Computed values

Formula; Space group; Case; Functional; Remark; Result
I-covered Si(111) at 11.7 I atoms/nm², starting from the clean (2×2) reconstruction with adatoms and rest atoms; -; reaction 1/2 I2(g) → I(surface), 1.53 nm^2 surface supercell; RPBE//r2SCAN+rVV10; "r2SCAN+rVV10 missed its lab check on metals; a rebuilt layer, which a real surface needn't reach"; "mean differential reaction energy over the range from zero to this coverage -0.70 eV; average reaction energy from 10.4 per nm² to this coverage -0.04 eV"
GaAlAs2:Cd (P-4m2, [Cd] = 6.8×10²⁰ cm⁻³, 6.25% of Al sites); -; neutral dopants arranged periodically in an ordered alloy, fixed undoped r2SCAN cell, without spin-orbit interaction; r2SCAN; not checked against measurements; "dopant-induced energy shift of the lowest-lying state split from the valence-band edge -0.589 eV; spectral weight of the lowest sublevel of the split valence band edge 8 %; E_v(doped) − E_v(undoped) for the second-lowest sublevel of the split edge 0.118 eV; spectral weight (SW) of the second lowest of the levels split from the top of the valence band 90 %"
Ta5N6; #193; Mg-for-Ta substitution, energetically preferred site among the inequivalent ones; r2SCAN; -; "Bader charge on Mg 1.73 e; Mg site moment, m(Mg) 0 Bohr magnetons; trace of the relaxation volume tensor -1.4 Å^3; shortest Mg-N interatomic distance 2.14 Å"
hydroxylated (0001) surface of α-Al2O3 with a bridging OH density of 15.3 nm⁻²; -; "O atom (in a molecule with no bond to the surface; bonded to C; one of 6 alike) of intact adsorbed dicobalt hexacarbonyl tert-butylacetylene, coverage 0.73 × 10¹⁴ cm⁻²"; HSE06 ΔSCF on r2SCAN+rVV10 geometries; "not checked against measurements; less sure, as electrons probably drifted into a level that the hole pulls down"; core-level O 1s binding-energy shift (relative to O bonded to C in gaseous CCTBA) -0.91 eV
hydroxylated hexagonal La2O3(0001) surface with 10.0 OH/nm²; -; "band of the antisymmetric La-O stretch of O bonded to three La and Si (mixed with the skeletal bend at Si bonded to three C and O; skeletal bend at La bonded to six O; one mode per cell) at the reacting site after the step O-H* + SiMe3(NMe2) → O-SiMe3* + HNMe2, supercell cross-section 1.2 nm²"; PBEsol; "not checked against measurements; one of several forms of this termination; the product may have lower forms; less sure, as it couples to atoms that were held; rough, from few k-points"; absolute IR intensity A per cell (E ∥ surface, both directions summed) 110 km/mol
(2×1)-reconstructed Ge(100) surface with each dimer atom capped by a single H; -; etch step F2(g) → F (on a further Ge and a further Ge) + F (on the site's neighbour Ge), with the surface's Ge-Ge parted (the first reaction of F2 near the Ge-Ge back bond of (*Ge)2(*GeH)GeF), supercell cross-section 1.28 nm²; HSE06-D3(BJ)//r2SCAN+rVV10; not checked against measurements; product energy relative to the separated reactants -4.39 eV
ordered Hf0.5Zr0.5O2; #7; Si–C complex (Si_Hf–C_O), polar orthorhombic polymorph, (001) planes occupied alternately by hafnium and zirconium, defect of net charge +2 at the oxygen position 2.12 to 2.24 Å from 2 Hf and 2.15 to 2.26 Å from 2 Zr; r2SCAN; such values missed their lab check, which had only other elements; initial-state Zr 3d core-level binding energy shift relative to the pristine crystal for an atom 5.5 Å from the defect center 0.49 eV
amorphous 5:1:6 indium-gallium-zinc oxide; -; "O atom (of a hydroxyl; neighbours Zn at 2.04 Å (which has 4 O), Ga at 2.15 Å (5 O), In at 2.31 Å (5 O); H at 0.967 Å; 0.97 Å from the defect) at interstitial H (charge -1; as a hydroxyl; nearest metals Zn at 2.5 Å, Zn at 2.6 Å, Ga at 2.7 Å, In at 2.7 Å and In at 2.8 Å)"; HSE06 ΔSCF on r2SCAN geometries; "a learned potential made the glass; it may ionize in a larger cell; metals trap two of the electrons, and in HSE06 such forms are almost never as stable as charge +1; includes a lasting rearrangement of the glass; without the cell's charged background, about 0.2 eV higher per unit of positive charge"; O 1s XPS binding energy shift vs. the mean over O atoms in the defect-free film 1.56 eV
amorphous In-Zn-O with In:Zn = 5:1; -; O atom (neighbours Zn at 2.09 Å (which has 4 O), In at 2.11 Å (5 O), In at 2.16 Å (5 O), In at 2.21 Å (6 O)), pristine structure from quench run 6; LAK ΔSCF on r2SCAN geometries; "not checked against measurements; a learned potential made the glass"; O 1s XPS binding energy shift vs. the mean over O atoms in the defect-free film 0.58 eV
Mo_6 cluster on the clean m-WO3(001) surface; -; lowest-energy structure found, unreacted with the surface; PBEsol; "the same calculation in r2SCAN+rVV10 missed its lab check; an atom lies within the surface; includes a change of depth between the clusters; rests on an intact structure that is metastable against reacting with the surface"; E_3 + E_3 − E_N (adsorbed clusters, N the total number of atoms) -0.41 eV
amorphous In-Zn-O with In:Zn = 2:1; -; O atom (bonded to 3 In and 1 Zn at 2.04 to 2.21 Å), pristine structure from quench run 8; r2SCAN with semicore states; "such values missed their lab check; a learned potential made the glass"; C_Q(¹⁷O) -2.42 MHz
CH occupying one Se site in an unsupported 1T-phase HfSe2 monolayer; -; -; rev-vdW-DF2; "depends on the cell's size; not checked against measurements"; formation energy when neutral (from graphite, H2 gas and solid Se) 2.49 eV